La2BiInN2 in R3m was studied in hybrid DFT (HSE06), where its formation energy equals -0.92 eV per atom.
Within a search for hops corrected in HSE06 (with a learned potential, which alone relaxed some or all structures), Dy2Mo3O12 in P-421m (remark: here with no correction for the supercell's size) is found to have a migration barrier for interstitial H in all three directions, by HSE06 of 1.97 eV.
Within DFT (r2SCAN), TaNb4S4 in Cm (spin-paired calculation) is found to have a computed band gap of 0.00 eV.
Within DFT (r2SCAN), Ba8PdTa16O24(PO3)(PO4)15 in R3 is found to have a net magnetic moment of 0.00 μB per atom.
Within DD-r2SCANH with spin-orbit coupling, InGaF4 in Cc is found to have a computed band gap of 3.95 eV.
Li2ZnSnTe4 in I-4 was studied in hybrid DFT (HSE06), where its computed least direct gap equals 2.01 eV.
Be2Si2C3 in P4_2/nmc was studied in DFT (r2SCAN), where its density equals 2.97 g/cm³, its energy above competing phases equals 133 meV/atom and its cohesive energy equals 5.84 eV/atom.
Interstitial H in Ir4Sb5Te3 in R3 was studied in DFT (r2SCAN), where its binding energy of one added H atom equals 0.03 eV, its volume that one added H atom takes up equals 3.8 Å³ and its change of the cell's net moment with one H atom added equals 0.00 μB.
PtGaSi in F-43m was studied in DFT (r2SCAN), where its volume equals 16.6 Å³ per atom.
Ba2GaRhSe5 in P-1 was studied in DFT (r2SCAN), where its net magnetic moment equals 0.00 μB per atom.
Y2NiIr in Fm-3m was studied in DFT (r2SCAN), where its shear modulus equals 43 GPa and its Young's modulus equals 114 GPa.
Within r2SCAN+rVV10, Be3TeSe2 in I-4m2 is found to have an energy above competing phases of 36 meV/atom.